{"formula": "LiVPtZn", "sg": "F-43m", "xc": "PET-OMat-S (machine-learned potential)", "Hill shear modulus [GPa]": 58.05, "Young's modulus E in the Hill approximation [GPa]": 154.8, "elastic constant C11 [GPa]": 189.4, "elastic constant C12 [GPa]": 137.3, "elastic constant C44 [GPa]": 98.43, "Poisson's ratio νH in the Hill approximation": 0.333}
{"formula": "hexagonal MoPd7", "sg": "#187", "xc": "EAM (force field)", "Hill shear modulus [GPa]": 40.70, "Young's modulus E in the Hill approximation [GPa]": 113.2, "elastic constant C11 [GPa]": 234.4, "elastic constant C12 [GPa]": 155.4, "elastic constant C13 [GPa]": 120.1, "elastic constant C33 [GPa]": 284.3}
{"formula": "tetragonal V5W3", "sg": "#123", "xc": "PET-OMAD-S (machine-learned potential)", "Hill shear modulus [GPa]": 41.53, "Young's modulus E in the Hill approximation [GPa]": 117.0, "elastic constant C11 [GPa]": 303.6, "elastic constant C12 [GPa]": 164.8, "elastic constant C13 [GPa]": 166.5, "elastic constant C33 [GPa]": 303.9}
{"formula": "cubic FeIrMnGa", "sg": "#216", "xc": "SevenNet-0 (machine-learned potential)", "Hill shear modulus [GPa]": 17.15, "Young's modulus E in the Hill approximation [GPa]": 49.86, "elastic constant C11 [GPa]": 180.5, "elastic constant C12 [GPa]": 180.1, "elastic constant C44 [GPa]": 56.19, "Poisson's ratio νH in the Hill approximation": 0.454}